Calculated properties

Task: estimate the r2SCAN+U result for RaCuP₂O₇ in No. 2.
Answer: ΔHf -2.52 eV atom⁻¹

Task: estimate the r2SCAN result for Co₂NiSi (cobalt nickel silicide) in No. 119.
Answer: ΔHf -0.24 eV atom⁻¹